DFT results

Formula & Case & Functional & Remark & Result \\
\hline
the reaction Ru(C6H6)(chd)* + O* → Ru(C6H6)* + cyclo[CH(O)CH2CH2CHCHCH]* on Ru(0001) precovered with 5.0 O per nm² & 1.59 nm² cell, chd: 1,3-cyclohexadiene & harmonic transition-state theory on r²SCAN+rVV10//rev-vdW-DF2 & the same calculation in rev-vdW-DF2 missed its lab check on clean surfaces' barriers; only an estimate, as no saddle converged; may be too fast, as any rise to the separated fragments isn't counted & log₁₀(k_1/s⁻¹), forward step, per site with θ = 1 for each adsorbed reactant, T = 200 °C -37.0; log₁₀(k_1/s⁻¹), forward step, per site with θ = 1 for each adsorbed reactant, T = 300 °C -28.1; log₁₀(k_1/s⁻¹), forward step, per site with θ = 1 for each adsorbed reactant, T = 400 °C -21.9 \\
gaseous IrBr(CO)2 & name: bromodicarbonyliridium & r²SCAN-D4//ωB97X-D3(BJ) & not checked against measurements & IP_vert 9.41 eV; adiabatic ionisation potential (AIP) 9.26 eV; vertical EA 1.68 eV; adiabatic electron affinity (AEA) 2.21 eV; anion VDE 2.66 eV \\